Computed values

When La on Zn's site in zinc-blende ZnS [F-43m] is calculated with DD-RSH-CAM (remark: this charge state isn't settled), the distance from the La atom to its nearest neighbour, S (charge +1) is 2.65 Å, the displacement of the La atom from the lattice site (charge +1) is 0.28 Å, the distance from the La atom to its nearest neighbour, S (charge 0) is 2.65 Å and the displacement of the La atom from the lattice site (charge 0) is 0.79 Å.